{"formula": "La3Ag2Zn", "case": "(110) film, ~11 Å thick ({110} of the parent cubic lattice), outermost La replaced by Y", "xc": "PBEsol", "vacuum work function [eV]": 3.35}